DFT results

- LiHgI3 (C2/m): DFT (PBEsol) average electron effective mass 0.26 m0
- gold mercury lead telluride (Au2HgPbTe4) (I-42m), on the lattice of Au2HgGeTe4: DFT (r2SCAN) computed energy band gap 0.00 eV